Computed values

[r²SCAN] PbGeC2 [P3m1], neutral C-on-Ge antisite (site 2 of 2), 32-atom cell, from the pure elements (remark: doubtful: it includes the strain energy of another functional's geometry): defect formation energy = 3.50 eV
[HSE06@PBE] cubic GaP: calculated band-gap energy = 2.30 eV; vs expt.: band gap 2.3 eV (p-type)
[PET-OMAD-S (machine-learned potential)] NaAuPb [Fmmm]: bulk modulus B = 43 GPa
[rev-vdW-DF2] Pb4SSeTe2 [Pmm2]: harmonic mean of the directional hole effective masses = 0.110 m0
[PET-OMat-S+D3(BJ) (machine-learned potential)] Bi6Sb2SeSTe10 [P1]: modulus of rigidity (Hill average) = 17.39 GPa, Hill-averaged Young's modulus = 44.61 GPa, highest zone-center phonon frequency of the computed cell = 203.2 1/cm, energy relative to the composition-weighted average of Bi3SbSeTe5 and Bi3SbSTe5 in their Cm forms = -0.032 meV atom⁻¹
[HSE06+D3(BJ)] hexagonal Gd2O3, (0001) face, 17.5 Å thick: calculated band-gap energy = 5.28 eV; vs expt.: bulk Gd2O3 (cubic, Ia-3): band gap 5.4 eV
[PBE+D3(BJ)] MoSTe [P-3m1], substitutional I on the Te site (ITe), (0001) biaxial strain ε_∥ = -0.8% (ordered-cell indexing), 12.5% I: calculated E_gap (HOMO-LUMO) = 0.000 eV
[GGA-PBE] C15 TaCo2, substitutional Zn on the Co site (ZnCo), 1 in every 16 substituted: cell length a = 6.745 Å, mean distance between the dopant and its 6 nearest neighbours = 2.408 Å, lattice volume change on a per-atom basis = 0.878 %
[PBEsol+D3] zinc-blende ZnO: ΔH_f = -1.55 eV/atom; vs expt.: ZnO (zincite, P63mc): formation enthalpy -348.3 kJ/mol (298 K)
[rev-vdW-DF2] TiS2 [P6_3/mmc]: cell length a = 3.331 Å, unit-cell edge length c = 11.88 Å, calculated density = 3.259 g/cm^3, average nearest-neighbor distance ⟨d_NN⟩ = 2.440 Å, mean interlayer distance = 5.938 Å; vs expt.: TiS2 (P-3m1): density 3.22 g/cm³ (293 K)
[RPBE] Sb4S3Se3 [P2_1/m] (remark: doubtful: it includes the strain energy of another functional's geometry): ΔH_f = -0.18 eV/atom
[GGA-PBEsol] GeSi3 [P-4m2], substitutional P on the Si site (PSi) (next to 4 Si), 1 in every 24 substituted: substitutional energy = 0.25 eV
[r2SCAN+D3(BJ)] Cd2TeS [P-4m2]: calculated band-gap energy = 0.95 eV
[HSE06@PBE] WMoSe3Te [C2/m], freestanding sheet, 1 layer thick: calculated lowest direct bandgap = 1.849 eV
[GGA-PBE] C15 MgZn2 [Fd-3m]: density of states N(E) averaged over approximately E_F ± 0.4 eV = 0.296 states/eV per atom
[r²SCAN] α-quartz SiO2 [P3_121], (0001) face, 9.2 Å thick (remark: doubtful: it includes the strain energy of another functional's geometry): γ_surf = 2.50 J/m^2; vs expt.: SiO2 (quartz, P3121): mean surface energy 0.78 J/m² (powder)